{"compound": "indium zinc oxide (amorphous, 1 In per 2 Zn)", "system": "O atom (bonded to 2 In and 2 Zn; 2.87 Å from the defect) (the lower in coupling of 2 such) at an O vacancy holding one H (charge -1; as H on metal; the missing O was bonded to 2 In and 2 Zn; nearest metals Zn at 1.9 Å, In at 2.1 Å, Zn at 2.4 Å, In at 2.5 Å and Zn at 2.9 Å)", "method": "HSE06 on r2SCAN geometries", "remark": "such values missed their lab check; a learned potential made the glass; it may ionize in a larger cell; metals trap two of the electrons, and in HSE06 such forms are almost never as stable as charge +1; includes a lasting rearrangement of the glass", "¹⁷O quadrupole coupling constant (C_Q) [MHz]": -2.51}